We ran DFT (r2SCAN) on an O atom (bonded to 2 Ga and 1 Zn at 1.84 to 1.96 Å) in amorphous oxide of Ga and Zn in the atomic ratio 1:2 (quenched, defect-free, sample ID 1) (remark: such values missed their lab check; a learned potential made the glass) and found that its nuclear quadrupole coupling constant C_Q of ¹⁷O is 4.77 MHz and its ηQ is 0.67. We ran DFT (r2SCAN) on an O atom (bonded to 3 In and 1 Zn; 3.70 Å from the defect) at interstitial H (charge -1; as H on metal; nearest metals In at 2.0 Å, In at 2.0 Å, Zn at 2.4 Å, Zn at 2.8 Å and In at 3.6 Å) in non-crystalline In–Ga–Zn oxide with [In]:[Ga]:[Zn] = 5:1:3 (remark: such values missed their lab check; a learned potential made the glass; usually not the lowest form at this charge; the sign means little, as η is near 1) and found that its nuclear quadrupole coupling constant C_Q of ¹⁷O is -2.24 MHz and its ηQ is 0.95.